At the HSE06 hybrid DFT level, Ga-site Ru in 3R-AgGaO$_{2}$ (site fraction 1/7) shows a theoretical E$_{gap}$ (HOMO-LUMO) of 1.469 eV, a total spin moment per cell of 1 μB and a largest local spin magnetic moment μ$_{spin}$ of 0.887 μB.
At the DFT (PBEsol) level, B-site S in cubic Co$_{20}$Al$_{3}$B$_{6}$ (Fm$\bar{3}$m) (site fraction 1/6) (remark: doubtful) shows a total spin moment per cell of 15.56 μB.